Computed values

We ran derived from HSE06, and from the study of self-trapping (r2SCAN, with the carrier's self-interaction removed) on scheelite erbium vanadate (remark: 4f levels left out) and found that its theoretical band gap minus the self-trapped hole level depth is 3.21 eV.